First-principles data

Q: What does LDA give for beta-MgAgSb (P4/nmm) (remark: doubtful: it includes the strain energy of another functional's geometry)?
A: The formation enthalpy is -0.2 eV atom⁻¹.

Q: What does MACE-MPA-0 (machine-learned potential) give for Cu4Co4Pt2MnNi (I4/mmm)?
A: The isotropic aggregate VS is 2.720 km/s and the Debye temperature from elastic wave velocities is 388.3 K.

Task: estimate the TPSS result for the Ni-Rh-Al compound NiRhAl3 (Cmcm) (remark: doubtful: it includes the strain energy of another functional's geometry).
Answer: ΔE_mix vs. I4/mmm Ni2Al3 and I4/mmm Rh2Al3 15.42 meV atom⁻¹

Q: What does PET-OMat-S (machine-learned potential) give for Cu2CdSiS2Te2 (C2) (-1% [001] uniaxial strain) (remark: without LO-TO splitting)?
A: The ω_max(Γ) is 442 cm-1.

Task: estimate the GGA-PBEsol result for ScZrTaO6 (P42nm) (+2.4% biaxial strain in the (001) plane) (remark: without LO-TO splitting).
Answer: ω_max(Γ) 781 cm-1

Task: estimate the optPBE-vdW result for the magnesium gold antimonide Mg2Au3Sb (P-3m1).
Answer: electronic density of states near the Fermi level (within about 0.2 eV) 0.299 states/eV per atom

Task: estimate the HISS result for the Li-Ni-Au compound LiNi2Au9 (P-3m1) (at the lattice parameters of LiPd2Au9) (remark: doubtful: the average over energy may be far from the value at the Fermi level itself, and can even change the other way).
Answer: electronic density of states near the Fermi level (within about 0.4 eV) 0.299 states/eV per atom

Q: What does r²SCAN give for the Ti-Nb-Rh compound TiNb2Rh3 (P4/mmm)?
A: The electronic density of states near the Fermi level (within about 0.2 eV) is 0.697 states/eV per atom.

Q: What does rVV10 give for ZrSn2S5Se (P3m1) (biaxial ε∥ = -1.6%, (0001) plane)?
A: The lowest zone-center optical phonon frequency (negative if imaginary) is 21.10 cm-1.

Q: What does HSE give for the cesium rubidium gold phosphide Cs3RbAu2P2 (Pm)?
A: The calculated Eg^dir is 1.391 eV, the orientationally averaged effective hole mass (harmonic average) is 0.988 m_e, the G_VRH is 5.29 GPa, the Hill-averaged Young's modulus is 14.43 GPa, the VRH Poisson's ratio is 0.364 and the polycrystalline P-wave velocity is 2.104 km/s.

Q: What does OFR2 give for the gold zirconium phosphide Au2ZrP2 (P-3m1)?
A: The formation enthalpy is -0.4 eV atom⁻¹.

Q: What does G0W0+BSE give for the sodium silver titanium fluoride Na2AgTiF7 (Cm)?
A: The binding energy Eb of the lowest-energy direct exciton is 1.909 eV, the E_opt (first bright exciton) is 4.259 eV and the refractive index n at 589 nm with electron-hole interaction is 1.548.

Task: estimate the GGA-PBEsol result for the Mo-Ni-Zn compound MoNi3Zn2 (P4/mmm).
Answer: electrical resistivity at 300 K 14 uOhm cm

Q: What does PET-OMAD-S (machine-learned potential) give for HgZnSe2 (R3m)?
A: The average lattice thermal conductivity at 300 K is 1.479 W/(m K), the lattice thermal conductivity perpendicular to the c axis at 300 K is 1.700 W/(m K), the c-axis κ_lat at 300 K is 1.038 W/(m K) and the average lattice thermal conductivity of the isotopically pure crystal at 300 K is 1.493 W/(m K).

Task: estimate the WC result for the thallium mercury rhodium iodide TlHgRhI6 (P312).
Answer: formation enthalpy -0.5 eV atom⁻¹

Q: What does r²SCAN give for the beryllium silver lead telluride BeAg2PbTe4 (I-42m)?
A: The lowest zone-center optical phonon frequency (negative if imaginary) is 32.01 cm-1.